Compound  Case  Functional  Remark  Result
Si(110) surface with each outermost Si atom capped by one H atom  C atom (in C2H5O2; bonded to 3 H and C) of reacted acetic acid (turned into C2H5O2 (with H from the slab, on Si)), adsorbate coverage of 0.80 per nm²  r2SCAN on r2SCAN+rVV10 geometries  other products may be lower  net Bader charge of the carbon atom in the ground state -0.02 e; q_Bader(C) with the core hole (hole charge included) -1.13 e; Bader electrons gained by the adsorbate upon core-hole creation (overestimates the charge transfer) 0.12
reaction Si2* → 2 Si* on Al-terminated θ-CuAl2(001)  -  r2SCAN+rVV10//rev-vdW-DF2  the same calculation in rev-vdW-DF2 missed its lab check; an earlier saddle may be higher; no saddle was found on the path  maximum energy along the proposed reaction path, relative to the adsorbed reactant 0.27 eV
Bi_2 cluster on the clean Ta-terminated θ-TaN(0001) surface  unreacted with the surface  RPBE  the same calculation in r2SCAN+rVV10 missed its lab check  energy of the heaped or upright form less the flat-lying form 3.67 eV
reaction Ru(EtCp)* → Ru* + (EtCp)* on Ru(10-11)  -  optB88-vdW//rev-vdW-DF2  this method puts whole depositions too far uphill  energy change of the surface reaction, each species adsorbed on its own 0.07 eV